Simulation summary

Formula; Case; Theory; Remark; Log10 of the equilibrium fractional coverage by the intact molecule, ignoring reactions (250 °C)
SiO2 (amorphous, dried, strained exposed Si, 1.4 free OH/nm²); "tricarbonyl(trimethylenemethane)ruthenium adsorbed on a full inhibitor layer of aniline (bound by aniline → C6H6N* + H*; 1.4 per nm²), less one molecule per cell,, 1.45 nm² supercell, gas pressure 10 Pa"; transition-state theory on HSE06-D3(BJ)//r2SCAN+rVV10; "not checked against measurements; one patch of a glass that a learned potential made; the slab has a lower form; with estimated vibrations"; -7.4
a-Si3N4 slab terminated by NH2 (4.3 nm⁻²) and NH (4.3 nm⁻²); "HfCl4 adsorbed on a full inhibitor layer of benzotriazole (bound by benzotriazole + NH2* → C6H4N3* + NH3; 3.4 per nm²), 1.16 nm² supercell, gas pressure 10 Pa"; transition-state theory on HSE06-D3(BJ)//r2SCAN+rVV10; "not checked against measurements; one patch of a glass that a learned potential made; the slab has a lower form; with estimated vibrations"; -6.1
bare ruthenium(0001); "HfI4 adsorbed on a full inhibitor layer of (dimethylamino)trimethylsilane (bound by SiMe3(NMe2) → SiC5H14N* + ½ H2; 1.9 per nm²), 1.57 nm² supercell, gas pressure 10 Pa"; transition-state theory on optB88-vdW//r2SCAN+rVV10; "not checked against measurements; with estimated vibrations"; -9.7
bare tungsten(110); "HfCl4 adsorbed on a full inhibitor layer of diethyl sulfide (bound by Et2S → C2H5S* + C2H5*; 2.7 per nm²), less one molecule per cell,, 1.48 nm² supercell, gas pressure 10 Pa"; transition-state theory on rev-vdW-DF2//r2SCAN+rVV10; "not checked against measurements; with estimated vibrations"; 0.0